Computed values

crystal; symmetry; case; theory; result; experiment
orthorhombic La₂Ti₂O₇; Cmc2₁; substitutional niobium on the titanium site (site 2 of 2), substitution level 1/8; r²SCAN+D3(BJ)-ATM; "net spin moment of the cell 0.975 μB; largest spin moment on one atom 0.174 μB"; -
RuIr(11-20) slab; P-6m2; 5.4 Å thick film; PBEsol; density of states within about 0.2 eV of the Fermi level 1.591 states/eV per atom; -
Au₅Sb; R32; substitutional lead on the antimony site, substitution level 1/4; PET-MAD-S 1.6 (machine-learned potential); substitution energy -0.21 eV; -
TiO₂; P6₄22; substitutional fluorine on the oxygen site, with 16.7% fluorine; HSE06; "calculated widest gap near the Fermi level 3.734 eV; calculated gap between filled and empty levels 0.839 eV; net spin moment of the cell 1 μB; largest spin moment on one atom 0.499 μB"; undoped TiO2 (phase not stated): band gap = 3.0 eV (298 K)